We ran MACE-MPA-0 (machine-learned potential) on B20 nickel monosilicide(001) surface (space group P2_13) (13.4-Å-thick slab) and found that its surface energy is 1.24 J/m2.